Calculated properties

Calculations on B1 Ca1 Rh2 Zn2 (P4/mmm, no. 123) with PBEsol+DMFT yield a largest lasting magnetic moment of any d shell in the paramagnetic regime of 0.010 Bohr magnetons, a largest instantaneous d-electron local moment of 1.116 Bohr magnetons and a quasiparticle mass enhancement of 1.029.

Calculations on Ag1 Au6 Cu1 Sc4 (I4mm, no. 107) with LAK yield a N(E) within ~0.4 eV of E<sub>F</sub> of 0.329 states/eV per atom.

With GGA-PBEsol, we obtain for Ag1 Mg2 Sc1 (P4mm, no. 99) (fixed Mg<sub>2</sub>ScCu cell) a N(E) within ~0.2 eV of E<sub>F</sub> of 0.656 states/eV per atom, an average Fermi velocity of 4.981 10⁵ m/s, a Drude plasma energy ħω_p averaged over directions of 5.391 eV, an ω<sub>p</sub> (basal plane) of 5.473 eV, a Drude plasma frequency for light polarized along c of 5.222 eV and a directionally averaged resistivity–mean free path product of 10.86 10⁻¹⁶ Ω m².

With HSE06, we obtain for Al4 In3 P7 (R3m, no. 160) (remark: without LO-TO splitting) a highest optical phonon frequency at Γ of 475 cm-1.

Calculations on K2 O4 Rb1 Re1 (I-4, no. 82) (+1.6% biaxial strain in (001), no Poisson relaxation) with GGA-PBEsol yield an energy relative to the unstrained structure of 3.022 meV per atom and a mean in-plane stress (negative in compression) of 1.496 GPa.

Calculations on Au1 Mn1 Nb1 Ti1 (Cmm2, no. 35) with HSE06 yield a magnetic moment of 0.73 μB/atom.

With r²SCAN, we obtain for As1 Cu1 O4 (I-4, no. 82) a lowest ω<sub>opt</sub>(Γ) (< 0 if imaginary) of 202.4 cm-1, an isotropic average of the lattice thermal conductivity tensor at 300 K of 12.80 W/m-K, a κ<sub>L</sub> perpendicular to c at 300 K of 16.20 W/m-K, a c-axis component of the lattice thermal conductivity tensor at 300 K of 6.000 W/m-K and a direction-averaged lattice contribution to the thermal conductivity at 300 K with every element isotopically pure of 12.84 W/m-K.

With GGA-PBEsol, we obtain for N1 O1 Sb1 (I2<sub>1</sub>2<sub>1</sub>2<sub>1</sub>, no. 24) (remark: without LO-TO splitting) a highest optical phonon frequency at Γ of 827 cm-1.

With HSE06, we obtain for Ca1 Fe2 Ge4 Ir2 Sr1 (C222, no. 21) a magnetic moment of 0.65 μB/atom.

With HSE06, we obtain for Al2 N4 Sc1 Y1 (C2/m, no. 12) ((001) biaxial strain, ε = +4.5%) a theoretical energy gap of 1.83 eV.

Calculations on Fe5 Rh1 (C2/m, no. 12) with vdW-DF-C09 yield a N(E) within ~0.2 eV of E<sub>F</sub> of 0.723 states/eV per atom, a spin polarization around the Fermi energy of 8.92 % and a largest single-site spin moment (m<sub>max</sub>) of 2.684 Bohr magnetons.

Calculations on C1 Se2 (Cmce, no. 64) (pressurized to 3 GPa) with PET-OMAD-S+D3(BJ) (machine-learned potential) (remark: doubtful: it relaxed to a cell whose proportions differ from the given one's by over 8%) yield a lowest ω<sub>opt</sub>(Γ) (< 0 if imaginary) of 53.81 cm-1.